{"compound": "V2Ti3N4", "space_group": "C2/m", "system": "at 4 GPa", "method": "PBEsol", "bulk modulus [GPa]": 274}
{"compound": "C4H6", "space_group": "C2/m", "method": "TASK", "remark": "doubtful", "hole mass (harmonic mean over directions) [m_e]": 1.398}
{"compound": "TiWN2", "space_group": "P3m1", "system": "+0.8% uniaxial strain along [1-100]", "method": "MACE-MPA-0 (machine-learned potential)", "remark": "doubtful: it relaxed to a cell whose proportions differ from the given one's by over 8%", "volume [Å³/atom]": 11.7}
{"compound": "BiZnBaNa", "space_group": "F-43m", "method": "LAK", "mean electron mass [m_e]": 0.19}
{"compound": "PtHfSSe3", "space_group": "Pm", "method": "BEEF-vdW", "volume [Å³/atom]": 24.8}
{"compound": "TaMoCo2", "space_group": "P21/m", "method": "MACE-MPA-0 (machine-learned potential)", "bulk modulus [GPa]": 239}
{"compound": "PdPtSe3S", "space_group": "P-1", "system": "P-1 order with 42% unlike pairs", "method": "r2SCAN+D3(BJ)", "volume [Å³/atom]": 21.6}
{"compound": "Ge4Si5C3", "space_group": "Pm", "method": "r2SCAN", "shortest distance from C to its first shell of neighbours [Å]": 1.910, "longest distance from C to its first shell of neighbours [Å]": 2.124}
{"compound": "Nb2C", "space_group": "P-3m1", "method": "r2SCAN", "remark": "without LO-TO splitting", "top optical phonon [cm-1]": 615}
{"compound": "Be2HgSeTe2", "space_group": "C222", "method": "MACE-MPA-0 (machine-learned potential)", "lowest optical phonon at the zone centre (negative if imaginary) [cm⁻¹]": 10.18}
{"compound": "MoBiN3", "space_group": "Ama2", "method": "PET-OMAD-S (machine-learned potential)", "volume [Å³/atom]": 15.6}
{"compound": "Fe2Pt7", "space_group": "P-31m", "method": "PBEsol", "density of states within about 0.2 eV of the Fermi level [states/eV per atom]": 0.935, "spin polarisation near the Fermi level [%]": -23.42, "largest spin moment on one atom [μB]": 3.089, "orbital moment of the most magnetic element [μB]": 0.079}